Computed values

crystal; symmetry; system; functional; static dielectric constant ε0
Mg3Te2S; Cc; biaxial ε∥ = +0.75%, (001) plane; r2SCAN; 7.3
NbSbP2O10; P4mm; -; PBEsol; 12.2
NaCu2PSeS3; Cm; -; PBEsol; 10.3
CdBeSSe; P-4m2; -; PBEsol; 9.8